[r2SCAN] Cu2CdGeSe3Te in Cm, #8: volume = 24.5 Å³ per atom
[rSCAN] BaYLiSSe2 in Cmcm: calculated smallest direct gap = 2.182 eV